First-principles data

compound, space group, theory, result
monoclinic La8Sb3As2S3, "C2/m, No. 12", DFT-r2SCAN, N(E) within ~0.4 eV of E_F 0.373 states/eV per atom; G_Hill 38.65 GPa; polycrystalline Young's modulus (Hill) 97.02 GPa; La8As5S3–La8Sb5S3 mixing energy (R-3m endmembers as reference) 30.80 meV/atom; Poisson's ratio (Voigt–Reuss–Hill average) 0.255; v_L (polycrystal) 4.471 km/s
tetragonal LaCo2SiP, "I4mm, No. 107", MACE-MPA-0 (machine-learned potential), C44 84.81 GPa; Poisson's ratio (Voigt–Reuss–Hill average) 0.264; v_L (polycrystal) 5.491 km/s; aggregate shear-wave velocity V_S 3.109 km/s; Debye temperature Θ_D from the average sound velocity 411.2 K